DFT results

formula & symmetry & system & theory & result \\
\hline
Al8Si & #139 & - & r²SCAN & density 2.88 g/cm³; energy above competing phases 64 meV/atom; cohesive energy 3.65 eV/atom; states at Fermi level 0.38 per eV per atom \\
Sc4SbTe4 & C2/m & (001) surface & r²SCAN+rVV10 & surface energy 0.49 J/m2 \\
AlPt2Mg4Si(0001) surface & #187 & - & r²SCAN & adsorption energy of whole H2 in r2SCAN -0.08 eV \\
GaTmBa2Se5 & #36 & ion: Cu, by: interstitial, directions: 1 & r²SCAN+rVV10 (on a learned potential's structures, which DFT didn't relax again where its forces were small, with any size correction from that potential's own relaxations) & migration barrier for interstitial Cu along the easiest path 0.59 eV \\
Pt8Cd & I4/mmm & (411) surface & r²SCAN & surface energy 1.70 J/m2 \\
In9Ni2Ba & #191 & - & r²SCAN+rVV10 & volume 23.6 Å³/atom \\
CdAg2GeTe3Se & #1 & - & r²SCAN & density 5.82 g/cm³; energy above competing phases 9 meV/atom; cohesive energy 2.75 eV/atom \\
Sr3CaS4 & Cmmm & - & HSE & computed least direct gap 3.43 eV; computed band gap with spin-orbit coupling 3.39 eV; density 3.39 g/cm³; energy above competing phases 13 meV/atom \\